DFT results

Calculations on the aqueous cleavage of the Si-O bond of Si(CH3)(OH)2-OSiH3 (a cluster model of a low-k organosilicate) by water (helped by NH4⁺) (3 further explicit waters, etchant at 1 mol/L, associative path) with PBE0-D3(BJ)/SMD//B3LYP-D4 (remark: this method missed its lab check; the change with temperature is unreliable) yield a log10 of the pseudo-first-order Eyring rate constant per bond in s⁻¹ at 80 °C and 1 mol/L etchant of -4.5.
Calculations on the aqueous cleavage of the Si-N bond of Si(NHSiH3)(NH2)2-NHSiH3 (a cluster model of silicon nitride) by HF with H3O⁺ (3 further explicit waters, etchant at 1 mol/L, its parts already together, associative path) with r2SCAN-D4/SMD//B3LYP-D4 (remark: this method missed its lab check; the change with temperature is unreliable; probably overstates the barrier, as another protonated group would leave first; ωB97M-V's Si-N barriers are far below those from measured etch rates) yield a log10 of the Eyring rate constant per bond (s⁻¹) at 80 °C and 1 M preassociated etchant of 5.5.
Calculations on aqueous-phase Si–C scission by HF in the Si(OH)2F-CH2SiH3 cluster model of SiC or SiCO (3 further explicit waters, etchant at 1 mol/L, direct path with no adduct) with PBE0-D3(BJ)/SMD//B3LYP-D4 (remark: this method missed its lab check; the change with temperature is unreliable) yield a log10 of the pseudo-first-order Eyring rate constant per bond in s⁻¹ at 80 °C and 1 mol/L etchant of -11.6.
Calculations on Si–O bond scission by HF2⁻(aq) in the As-doped oxide cluster model Si(OH)3-OAs(OH)2 (3 further explicit waters, etchant at 1 mol/L, associative path) with r2SCAN-D4/SMD//B3LYP-D4 (remark: this method missed its lab check; the change with temperature is unreliable) yield a log10 of the pseudo-first-order Eyring rate constant per bond in s⁻¹ at 80 °C and 1 mol/L etchant of 5.4.
Calculations on the aqueous cleavage of the Si-C bond of Si(OH)3-C2H5 (a cluster model of a low-k film, as made or after a plasma) by water (3 further explicit waters, in pure water, dissociative path) with DLPNO-CCSD(T)/CBS//B3LYP-D4 plus ωB97M-V/SMD solvation (remark: this method missed its lab check; the change with temperature is unreliable) yield a log10 of the Eyring rate constant per bond (s⁻¹) in pure water at 80 °C of -20.8 and a log10 of the Eyring rate constant per bond (s⁻¹) in pure water at 160 °C of -16.2.
Calculations on the aqueous reaction of water with the GaAs model cluster Ga(OH)2(H2O)-AsH2 that breaks the Ga–As bond (no further explicit waters, etchant at 1 mol/L, hydrolysis) with LC-ωPBE-D3(BJ)/SMD//B3LYP-D4 (remark: this method missed its lab check; the change with temperature is unreliable; the metal has fewer neighbors than in many solids, so may react far more easily than its film; the metal may hold too few waters; ωB97M-V's barriers on metals are below measured ones) yield a log10 of the Eyring rate constant per bond (s⁻¹) in pure water at 80 °C of -0.4 and a log10 of the Eyring rate constant per bond (s⁻¹) in pure water at 160 °C of 1.1.
With LC-ωPBE-D3(BJ)/SMD//B3LYP-D4, we obtain for the aqueous cleavage of the B-O bond of B(OH)2-OB(OH)2 (a cluster model of B2O3) by HF2⁻ (3 further explicit waters, etchant at 1 mol/L, associative path) (remark: this method missed its lab check; the change with temperature is unreliable) a log10 of the pseudo-first-order Eyring rate constant per bond in s⁻¹ at 80 °C and 1 mol/L etchant of 3.5.
Calculations on Sn(OH)3–OSn(OH)3 + H3O⁺(aq) (Sn–O acid hydrolysis, SnO2 cluster model) (no further explicit waters, etchant at 1 mol/L, hydrolysis) with PBE0-D3(BJ)/SMD//B3LYP-D4 (remark: this method missed its lab check; the change with temperature is unreliable; the metal has fewer neighbors than in many solids, so may react far more easily than its film; the metal may hold too few waters; with so few waters the separated reactants lie too high, so the etchant seems too reactive; ωB97M-V's barriers on metals are below measured ones; forms with a further bridge, which can be much lower, were left out) yield a log10 of the pseudo-first-order Eyring rate constant per bond in s⁻¹ at 80 °C and 1 mol/L etchant of 6.2 and a log10 of the pseudo-first-order Eyring rate constant per bond in s⁻¹ at 160 °C and 1 mol/L etchant of 7.3.
With ωB97M-V/C-PCM//B3LYP-D4, we obtain for the breaking of the silicon–germanium bond of Si(OSiH3)2(GeH3)-GeH3, a cluster mimicking SiGe covered by its native oxide, by the HF2⁻ ion in water (3 further explicit waters, etchant at 1 mol/L, associative path) (remark: this method missed its lab check; the change with temperature is unreliable; ωB97M-V's barriers for Ge and SiGe are far above those from measured etch rates) a log10 of the pseudo-first-order Eyring rate constant per bond in s⁻¹ at 80 °C and 1 mol/L etchant of 3.3.
With ωB97M-V/C-PCM//B3LYP-D4, we obtain for HF2⁻ attack on a Ga(OH)2(H2O)-PH2 cluster representing GaP with Ga–P bond rupture in aqueous medium (3 further explicit waters, etchant at 1 mol/L, a path on which the metal first binds the new group) (remark: this method missed its lab check; the change with temperature is unreliable; the metal has fewer neighbors than in many solids, so may react far more easily than its film; the metal may hold too few waters; ωB97M-V's barriers on metals are below measured ones) a log10 of the pseudo-first-order Eyring rate constant per bond in s⁻¹ at 80 °C and 1 mol/L etchant of 0.1.
Calculations on the aqueous cleavage of the Hf-O bond of HfF3-OSi(OH)3 (a cluster model of a silicate of Hf) by water (3 further explicit waters, in pure water, hydrolysis) with PBE0-D3(BJ)/SMD//B3LYP-D4 (remark: this method missed its lab check; the change with temperature is unreliable; rough, as its top isn't a saddle; the metal has fewer neighbors than in many solids, so may react far more easily than its film; the metal may hold too few waters; ωB97M-V's barriers on metals are below measured ones; forms with a further bridge, which can be much lower, were left out) yield a log10 of the Eyring rate constant per bond (s⁻¹) in pure water at 80 °C of 4.0 and a log10 of the Eyring rate constant per bond (s⁻¹) in pure water at 160 °C of 5.7.
With LC-ωPBE-D3(BJ)/SMD//B3LYP-D4, we obtain for Si–H oxidation in SiH2(SiH3)–H (Si cluster model) by H2O2(aq) (3 further explicit waters, etchant at 1 mol/L, one-step oxidation) (remark: this method missed its lab check; the change with temperature is unreliable) a log10 of the pseudo-first-order Eyring rate constant per bond in s⁻¹ at 80 °C and 1 mol/L etchant of -12.7.